Calculated properties

Crystal  Space group  Functional  ρλ figure of merit along the worst transport axis [×10⁻¹⁶ Ω m²]
Mg5ZrAg6  Immm  DFT (r2SCAN)  26.5
Pt₅Cu₆Zn  Immm  DFT (r2SCAN)  14.5